{"compound": "RuRh8", "space_group": "I4/mmm", "system": "(100) surface, 12.0 Å film", "method": "DFT-r2SCAN", "density of states N(E) averaged over approximately EF ± 0.2 eV [states/eV per atom]": 1.326}
{"compound": "intermetallic NbNi3", "space_group": "R-3m, rhombohedral", "method": "DFT-r2SCAN", "density of states N(E) averaged over approximately EF ± 0.4 eV [states/eV per atom]": 0.766}
{"compound": "Pt7Cu5", "space_group": "P4mm", "method": "LAK", "remark": "doubtful: it includes the strain energy of another functional's geometry", "formation energy [eV atom⁻¹]": -0.12}
{"compound": "La2FeIr3P4", "space_group": "P-4m2", "system": "Ru substituting for Fe, 1 in 4", "method": "DFT-PBEsol", "density of states N(E) averaged over approximately EF ± 0.4 eV [states/eV per atom]": 0.503}
{"compound": "intermetallic Ta3In(110) surface", "space_group": "P4/mmm, tetragonal", "system": "4.8 Å thick layer", "method": "SG4", "work function φ [eV]": 4.69}
{"compound": "L10 PdCd(110) surface", "system": "6.4 Å thick layer", "method": "DFT-r2SCAN", "density of states N(E) averaged over approximately EF ± 0.2 eV [states/eV per atom]": 0.386}
{"compound": "InSbSe", "space_group": "Cm, monoclinic", "system": "atomically thin sheet, 1 monolayer", "method": "rev-vdW-DF2", "cleavage energy Ecl [J m⁻²]": 0.27}
{"compound": "intermetallic Sc2HfIn3", "space_group": "P4/mmm, tetragonal", "system": "neutral Va_Sc, supercell size: 24 atoms", "method": "DFT-r2SCAN", "average nearest-neighbor outward relaxation at the defect site [angstrom]": -0.027, "maximum atomic displacement in the host lattice [angstrom]": 0.059}
{"compound": "intermetallic TiMo6", "space_group": "C2/m, monoclinic", "method": "DFT-PBEsol", "mean atomic volume [Å³ per atom]": 15.3}
{"compound": "Ba4HfO6", "space_group": "R-3c", "system": "Sr substituting for Ba (6-fold site), 1 in 16", "method": "DFT-r2SCAN", "lattice parameter a [angstrom]": 10.41, "length of lattice vector c [angstrom]": 12.78, "average distance from the dopant site to its 6 nearest neighbors [angstrom]": 2.521, "change in average atomic volume [%]": -0.718}
{"compound": "Ta3Nb2Mo", "space_group": "Cmmm", "method": "AM05", "computed electronic band gap [eV]": 0.00}
{"compound": "intermetallic V2Pd9Al", "space_group": "P4/mmm, tetragonal", "system": "Ta_V, 1 out of 8", "method": "BEEF-vdW", "density of states N(E) averaged over approximately EF ± 0.4 eV [states/eV per atom]": 0.758, "spin polarization near EF [%]": 54.54, "total magnetization of the cell [μ_B]": 6.988, "largest atomic spin magnetic moment [μ_B]": 1.190}